Calculations on C32H16GeI2N8 [P-1, #2] with r²SCAN+rVV10 shifted to the HSE06 gap yield a direct contribution to the absorption coefficient at 589 nm of 2.9 per μm and a η_max of an ideal 0.5 μm thick solar cell (direct transitions only) of 27.6 %.
With DFT-r2SCAN, we obtain for the 197Au Mössbauer spectrum of Au6In [R-3, #148] a quadrupole splitting (QS) at the Au site of -0.70 mm/s, a Vzz(Au) of -5.88 ×10²¹ V/m² and an asymmetry parameter of the electric field gradient at Au of 0.86.
Calculations on n-type carriers in Ta3Ru5B2 [P4/mbm, #127] with r²SCAN with spin–orbit coupling (remark: The undoped crystal's own electrons and holes change the coefficient by 10 μV/K or more up to 10²¹ per cm³ at 300 K, up to 10²¹ at 600 K and up to 10²¹ at 900 K, and the second set's often at heavier doping and lower temperature too. Those values hang on the overlap, and on giving electrons and holes the same relaxation time. r2SCAN can close a real gap. HSE06 gives these bands no gap) yield a Seebeck coefficient S at T = 900 K and doping concentration 1e+18 cm⁻³ of -8 μV/K and a Seebeck coefficient S at T = 900 K and doping concentration 1e+19 cm⁻³ of -8 μV/K.
With DFT-r2SCAN, we obtain for CsCdP3O9 [Pnma, #62] (absolute temperature 300 K) a lattice contribution to the thermal conductivity of 0.89 W m-1 K-1, a κ_lat without phonon-isotope scattering of 0.89 W m-1 K-1, a polycrystalline lattice thermal conductivity (100 nm grain size) of 0.80 W m-1 K-1, a lattice contribution to the thermal diffusivity of 0.53 mm²/s and an anharmonic phonon linewidth as a percentage of phonon frequency (weighted by heat capacity) of 3.5.
Calculations on Fe4Pd5Pt4 [I4/m, #87] with r²SCAN with spin–orbit coupling yield a Fe orbital moment for magnetization along the c axis of 0.067 μ_B, a Pt orbital moment for magnetization along the c axis of 0.103 μ_B, an orbital moment of Fe for a-axis magnetisation of 0.072 μ_B and an orbital moment of Pt for a-axis magnetisation of 0.107 μ_B.
With DFT-r2SCAN, we obtain for MnPdAuZn [I-4m2, #119] a Vzz(Au) of 2.31 ×10²¹ V/m² and an asymmetry parameter of the electric field gradient at Au of 0.08.
With r²SCAN+rVV10, we obtain for C12H32Au2Cl8N2O6 [P-1, #2] a Vzz(Au) of 1.01 ×10²¹ V/m² and an asymmetry parameter of the electric field gradient at Au of 0.55.
With r²SCAN+rVV10, we obtain for the 193Ir Mössbauer spectrum of Pt3IrS8 [R-3m, #166] a quadrupole splitting (QS) at the Ir site of 2.68 mm/s, a Vzz(Ir) of 17.4 ×10²¹ V/m² and an asymmetry parameter of the electric field gradient at Ir of 0.00.
Calculations on hole transport in GaS [P-6m2, #187] with HSE06 with spin–orbit coupling yield a Seebeck coefficient S at T = 600 K and doping concentration 1e+21 cm⁻³ of 56 μV/K.
Calculations on HgCd3S4 [Pmn21, #31] with HSE06 with spin–orbit coupling yield a S (undoped, 900 K) of -708 μV/K.
With DFT-HSE06, we obtain for the C_i defect in amorphous Ti0.3333O0.6667 (remark: this method missed its lab check; a learned potential made the glass; only 3 of 6 sites gave a value) a SD of vertical charge transition level from E_VBM across defect sites (q: +1 → +2) of 0.08 eV and a SD of vertical charge transition level from E_VBM across defect sites (q: 0 → +1) of 0.34 eV.
Calculations on the P63/mmc lithium niobite (0001)/Pm-3m Sr3BiN(110) interface with r²SCAN+rVV10 with HSE06 band edges (remark: this method missed its lab check) yield a band offset VBM(LiNbO2) − VBM(Sr3BiN) of -1.12 eV.
Calculations on the 193Ir Mössbauer spectrum of BaIrAl6 [P4/mmm, #123] with DFT-r2SCAN yield a quadrupole splitting (QS) at the Ir site of 1.19 mm/s, a Vzz(Ir) of 7.72 ×10²¹ V/m² and an asymmetry parameter of the electric field gradient at Ir of 0.00.
Calculations on Cs2Au2Tl [C2/c, #15] with DFT-r2SCAN yield an absolute value of the nuclear quadrupole coupling constant of gold of 251 MHz and a highest-frequency Au NQR line of 129 MHz.
Calculations on PbO2 [C2/m, #12] with HSE06 with spin–orbit coupling yield an undoped thermopower at 600 K with ∇T along the direction of best electrical conduction of -548 μV/K, an undoped thermopower at 900 K with ∇T along the direction of best electrical conduction of -362 μV/K, an intrinsic S at T = 600 K along the principal axis with the second-largest σ of -500 μV/K, an intrinsic S at T = 900 K along the principal axis with the second-largest σ of -339 μV/K, a zero-doping Seebeck coefficient at 600 K in the third most conductive principal direction of -560 μV/K and a zero-doping Seebeck coefficient at 900 K in the third most conductive principal direction of -369 μV/K.
Calculations on ScIrPtZn [Pmmm, #47] with DFT-r2SCAN yield a Vzz(Ir) of 18.6 ×10²¹ V/m² and an asymmetry parameter of the electric field gradient at Ir of 0.71.